DFT results

## Mo5 W7 (C2/m, No. 12)
DFT (r2SCAN) results
volume-normalised absorption cross-section of a small spherical particle in water over 400–700 nm: 9.5 μm²/μm³
volume-normalised absorption cross-section of a small spherical particle in water over 700–1350 nm: 5.2 μm²/μm³

## AgSn3Te4 (I4/mmm)
r²SCAN+rVV10 results
volume-normalised absorption cross-section of a small spherical particle in water over 400–700 nm: 11 μm²/μm³
volume-normalised absorption cross-section of a small spherical particle in water over 700–1350 nm: 2.9 μm²/μm³

## La2 Pd1 Zn2 (C2/m, No. 12)
DFT (r2SCAN) results
volume-normalised absorption cross-section of a small spherical particle in water over 400–700 nm: 23 μm²/μm³
volume-normalised absorption cross-section of a small spherical particle in water over 700–1350 nm: 4.8 μm²/μm³

## Ag1 Pd9 Ti2 (P4/mmm, No. 123)
DFT (r2SCAN) results
volume-normalised absorption cross-section of a small spherical particle in water over 400–700 nm: 9.4 μm²/μm³
volume-normalised absorption cross-section of a small spherical particle in water over 700–1350 nm: 2.6 μm²/μm³

## Mg4 Ti1 Zn5 (P4/mmm, No. 123)
DFT (r2SCAN) results
volume-normalised absorption cross-section of a small spherical particle in water over 400–700 nm: 11 μm²/μm³
volume-normalised absorption cross-section of a small spherical particle in water over 700–1350 nm: 2.7 μm²/μm³

## BaAu2 (P6/mmm)
DFT (r2SCAN) results
volume-normalised absorption cross-section of a small spherical particle in water over 400–700 nm: 22 μm²/μm³
volume-normalised absorption cross-section of a small spherical particle in water over 700–1350 nm: 11 μm²/μm³

## Cu1 Pd4 Sb1 (C2/m, No. 12)
DFT (r2SCAN) results
volume-normalised absorption cross-section of a small spherical particle in water over 400–700 nm: 21 μm²/μm³
volume-normalised absorption cross-section of a small spherical particle in water over 700–1350 nm: 4.6 μm²/μm³

## Ca3Pd3Zn2 (Cmcm)
DFT (r2SCAN) results
volume-normalised absorption cross-section of a small spherical particle in water over 400–700 nm: 30 μm²/μm³
volume-normalised absorption cross-section of a small spherical particle in water over 700–1350 nm: 5.0 μm²/μm³

## Ag6 Mg8 Sn1 (R-3, No. 148)
DFT (r2SCAN) results
volume-normalised absorption cross-section of a small spherical particle in water over 400–700 nm: 17 μm²/μm³
volume-normalised absorption cross-section of a small spherical particle in water over 700–1350 nm: 3.8 μm²/μm³

## Ga6 Mg2 Sc1 (P6/mmm, No. 191)
DFT (r2SCAN) results
volume-normalised absorption cross-section of a small spherical particle in water over 400–700 nm: 8.4 μm²/μm³
volume-normalised absorption cross-section of a small spherical particle in water over 700–1350 nm: 2.9 μm²/μm³

## Ba2 Mg5 Zn4 (C2/m, No. 12)
DFT (r2SCAN) results
volume-normalised absorption cross-section of a small spherical particle in water over 400–700 nm: 22 μm²/μm³
volume-normalised absorption cross-section of a small spherical particle in water over 700–1350 nm: 4.8 μm²/μm³

## Zr5Rh3 (P63/mcm)
DFT (r2SCAN) results
volume-normalised absorption cross-section of a small spherical particle in water over 400–700 nm: 12 μm²/μm³
volume-normalised absorption cross-section of a small spherical particle in water over 700–1350 nm: 4.1 μm²/μm³

## Ag1 Cr2 Te4 (Fd-3m, No. 227)
r²SCAN+rVV10 results
volume-normalised absorption cross-section of a small spherical particle in water over 400–700 nm: 13 μm²/μm³
volume-normalised absorption cross-section of a small spherical particle in water over 700–1350 nm: 9.0 μm²/μm³

## N1 Sn1 Zr2 (P6_3/mmc, No. 194)
DFT (r2SCAN) results
volume-normalised absorption cross-section of a small spherical particle in water over 400–700 nm: 15 μm²/μm³
volume-normalised absorption cross-section of a small spherical particle in water over 700–1350 nm: 5.8 μm²/μm³

## Ba2 N1 Ni1 Pd1 (P4/mmm, No. 123)
DFT (r2SCAN) results
volume-normalised absorption cross-section of a small spherical particle in water over 400–700 nm: 21 μm²/μm³
volume-normalised absorption cross-section of a small spherical particle in water over 700–1350 nm: 5.2 μm²/μm³

## Pt5 Y3 (Cmcm, No. 63)
DFT (r2SCAN) results
volume-normalised absorption cross-section of a small spherical particle in water over 400–700 nm: 15 μm²/μm³
volume-normalised absorption cross-section of a small spherical particle in water over 700–1350 nm: 4.6 μm²/μm³